Calculated properties

We ran r2SCAN+rVV10 on Cl-adsorbed Ir(111) (θ = 15.7 Cl/nm², initially adsorbate-free surface) (0.76 nm² surface cell) (remark: a rebuilt layer, which a real surface needn't reach) and found that its average Bader partial charge on added Cl with 2-fold Ir coordination and at least one bonded Ir more than 0.6 Å above it is -0.34 e and its mean Cl–Ir bond distance for added Cl coordinated to 2 Ir and lying more than 0.6 Å below at least one of them is 2.339 Å.